DFT results

With PBEsol, we obtain for a (100) thin film of Co2ZrP2 (~7 Å thick, indexed on the ordered crystal's axes) a computed Eg of 0.0 eV.
Calculations on a (010)-oriented surface of In2Rh3Mg (space group No. 65) (13.4-Å-thick slab) with v2-sregTM yield a computed Eg of 0.0 eV.
With r2SCAN, we obtain for Ag3Rb2KO6 (space group No. 10) a computed Eg of 1.0 eV.
With r2SCAN, we obtain for the (110) surface of Ir5CuAl4 (space group P4/mmm) (4.2 Å film) a computed Eg of 0.0 eV.